DFT results

| Compound | Space group | Case | Method | Remark | Result |
|---|---|---|---|---|---|
| PdCu₅ | P-62m, no. 189 | - | r²SCAN | - | volume 12.1 Å³/atom |
| NaBaVF₆ | P312, no. 149 | +1% (0001) biaxial strain | PBEsol | - | largest spin moment on one atom 1.798 μB; energy relative to the unstrained cell 0.715 meV/atom; mean in-plane stress, positive in tension 0.640 GPa |
| La₄GeZrO₁₀ | Amm2, no. 38 | - | PBEsol | - | onset of strong absorption (10 per μm) 4.306 eV; reflectance at 589 nm 13.65 %; refractive index at 589 nm 2.172; extinction coefficient at 589 nm 0.000; refractive index at 193 nm 2.254; extinction coefficient at 193 nm 1.168 |
| ErZrCo₂ | Amm2, no. 38 | - | HSE06 | doubtful: it includes the strain energy of another functional's geometry | energy relative to the P4/mmm structure 398.2 meV/atom |
| GdCuO2 | P63/mmc | - | r²SCAN | - | net magnetic moment 1.75 μB/atom |
| Fe₂Co₂Si | R-3m, no. 166 | - | HSE06 | - | density of states within about 0.2 eV of the Fermi level 0.298 states/eV per atom; spin polarisation near the Fermi level -19.56 %; largest spin moment on one atom 2.960 μB |
| CuAsS₄ | C2/m, no. 12 | - | PBEsol+DMFT | - | theoretical band gap 0.00 eV |
| Sc₈VCu₂ | C2/m, no. 12 | - | MACE-MPA-0 (machine-learned potential) | - | shear modulus (Hill average) 28.24 GPa; Young's modulus (Hill average) 74.23 GPa; Poisson's ratio (Hill average) 0.314; longitudinal speed of sound in a polycrystal 5.196 km/s; transverse speed of sound in a polycrystal 2.704 km/s; elastic Debye temperature 326.4 K |